BC8 elemental tin | DFT (PBE) (remark: doubtful: it includes the strain energy of another functional's geometry) | total energy with respect to the P63/mmc structure 69.39 meV atom⁻¹
MnFe<sub>3</sub>N (P4/mmm) | DFT-LDA (remark: doubtful: it includes the strain energy of another functional's geometry) | ΔE<sub>f</sub> -0.22 eV per atom
SrSnS<sub>3</sub> (Pnma) | PBE+D3(BJ) | CBM effective mass 0.68 m_0
W3MoSe8 (Pmm2) | HSE06 hybrid DFT | calculated lowest direct bandgap 1.616 eV
NiPd (P-3m1) | DFT (PBE) | density of states within about 0.2 eV of the Fermi energy 1.986 states/eV per atom | average electron speed at the Fermi level 1.970 10⁵ m/s | spin polarisation near the Fermi level -75.72 % | maximum atom-resolved spin moment 0.817 μ_B
SrCaHf<sub>2</sub>O<sub>6</sub> (Cmmm) | DFT (PBE) | softest optical mode frequency at q = 0 (negative if unstable) -92.45 cm^-1
InGa<sub>4</sub>As<sub>5</sub> (R3m) | PBE+D3 | atomic volume 24.5 Å³/atom
WVP<sub>2</sub>I<sub>2</sub> (P-6m2) | rev-vdW-DF2 | density of states within about 0.2 eV of the Fermi energy 1.172 states/eV per atom